Calculated properties

compound & symmetry & case & theory & remark & result \\
\hline
MgSiCl$_6$ & R$\bar{3}$ & - & PBEsol & - & directionally averaged hole effective mass (harmonic mean) 0.953 mₑ \\
In$_3$AlGa$_2$As$_3$Sb$_3$ & P31m & - & LDA & doubtful: it includes the strain energy of another functional's geometry & formation energy -0.2 eV atom⁻¹ \\
NbRu2Ni3Al4 & P4mm & - & r2SCAN+rVV10 & doubtful: it includes the strain energy of another functional's geometry & formation energy -0.6 eV atom⁻¹ \\
In$_2$Al$_2$BP$_5$ & Cm & - & r²SCAN & - & formation energy -0.4 eV atom⁻¹ \\
Na4Si3Ge & Pmm2 & on the lattice of Na4Ga3Ge & PBEsol & - & density of states within about 0.2 eV of the Fermi energy 0.412 states/eV per atom \\
2H-niobium(IV) sulfide & - & - & r2SCAN+D3(BJ) & - & volume 20 Å³ per atom \\
Y$_2$Ir$_6$B & Fm$\bar{3}$m & ε$_{biax}$ = -2% in the (001) plane & PET-MAD-S 1.6 (machine-learned potential) & - & volume 15 Å³ per atom \\
LaPdSi$_2$ & Cmcm & ε$_{biax}$ = +2.25% in the (001) plane & r²SCAN & - & length of lattice vector a 4.448 Å; lattice parameter b 17.47 Å; cell parameter along the c axis 4.159 Å; density 6.196 g/cm^3; average nearest-neighbor distance 2.643 Å; shortest center-to-vertex distance in the Si coordination polyhedron 2.436 Å \\
W$_2$SSe$_2$Te & P3m1 & - & optB86b-vdW & - & volume 21 Å³ per atom \\
C$_3$H$_5$N$_3$O$_8$ & Cmc2$_1$ & at 8 GPa & r2SCAN+D3(BJ) & doubtful & directionally averaged hole effective mass (harmonic mean) 3.866 mₑ \\
In$_4$B$_2$P$_5$Sb & P3m1 & - & HSE06 & - & theoretical energy gap 0.0 eV \\
Mg2CdZnTe4 & Cm & - & PBEsol & - & length of lattice vector a 16.62 Å; lattice parameter b 4.478 Å; cell parameter along the c axis 7.773 Å; density 4.777 g/cm^3; average nearest-neighbor distance 2.708 Å; interaxial angle β in the conventional cell 117.7 deg \\
V2Pd & Fmmm & - & r2SCAN+rVV10 & - & density of states within about 0.4 eV of the Fermi energy 1.003 states/eV per atom \\
BaSrCo$_2$Rh$_4$In$_8$ & P2/m & - & HISS+SOC & - & theoretical energy gap 0.0 eV \\
V$_2$In & Cmcm & - & PET-MAD-S 1.6 (machine-learned potential) & - & volume 16 Å³ per atom \\
SrPbH$_6$ & R$\bar{3}$ & - & LDA & doubtful & volume 11 Å³ per atom \\